First-principles data

optB88-vdW gives NbSn2Se6 in C2/m an electronic density of states near the Fermi level (within about 0.2 eV) of 0.252 states/eV per atom. DFT (PBEsol) gives LiNbRhTl in F-43m a volume per atom of 15.8 Å3/atom. DFT (r2SCAN) predicts that Sc$_{2}$Ir$_{11}$AuIn$_{2}$ in I4/mmm has an electronic density of states near the Fermi level (within about 0.4 eV) of 0.855 states/eV per atom. PBE+U predicts that Gd$_{2}$Pd$_{3}$Pb$_{2}$ in Pbam has a volume per atom of 22.9 Å3/atom. WC gives MnSnGe in I4mm an electronic density of states near the Fermi level (within about 0.2 eV) of 0.504 states/eV per atom, a ⟨v$_{F}$⟩ of 4.943 10⁵ m/s, a spin polarisation near the Fermi level of -3.03 % and a maximum local spin moment of 2.416 Bohr magnetons. SG4 predicts that NbCu$_{3}$Al in Cmcm has a volume per atom of 13.3 Å3/atom. SCAN+rVV10 predicts that Sc3As2Se in P63/mmc has an electronic density of states near the Fermi level (within about 0.4 eV) of 0.311 states/eV per atom. DFT (PBEsol) gives ordered InBr$_{0.8}$I$_{0.2}$ in C2/m ([001]–[010] shear strain: +1.2%) (remark: doubtful) a conduction-band effective mass of 0.22 m_0. hybrid DFT (HSE06) predicts that hcp Al in P6$_{3}$/mmc ([0001]–[11-20] shear strain: +5.4%) has an electronic density of states near the Fermi level (within about 0.2 eV) of 0.355 states/eV per atom and a ⟨v$_{F}$⟩ of 16.25 10⁵ m/s. SCAN predicts that Ta$_{3}$Cu$_{4}$ in I4/mmm has an electronic density of states near the Fermi level (within about 0.2 eV) of 0.688 states/eV per atom. DFT (PBEsol) predicts that orthorhombic CsPbBr$_{3}$ in Pnma has a calculated energy gap of 2.76 eV. r2SCAN+rVV10 predicts that FeBi$_{2}$F$_{8}$ in C2/m ((001) in-plane biaxial strain of +1%) has a maximum local spin moment of 3.527 Bohr magnetons, an elastic strain energy of 0.982 meV atom⁻¹ and a half-trace of the in-plane stress tensor (compression negative) of 1.086 GPa. DFT (LDA) gives AgTlO2 in R-3m an electronic density of states near the Fermi level (within about 0.2 eV) of 0.257 states/eV per atom and a ⟨v$_{F}$⟩ of 2.280 10⁵ m/s. DFT (PBEsol) gives PdAg$_{2}$Cu$_{3}$Sn$_{6}$ in P3m1 (+1% axial strain in the [0001] direction) an electronic density of states near the Fermi level (within about 0.4 eV) of 0.361 states/eV per atom, an elastic strain energy of 0.624 meV atom⁻¹ and an applied uniaxial stress (σ > 0 for tension) of 1.132 GPa. DFT (PBEsol) predicts that La$_{5}$Ag$_{4}$Sn in P4/mmm ([110]–[001] shear strain: +1.12%) has a calculated energy gap of 0.00 eV. SCAN predicts that ReNi$_{7}$ in P-6m2 (remark: doubtful: it includes the strain energy of another functional's geometry) has a heat of formation of 0.11 eV atom⁻¹.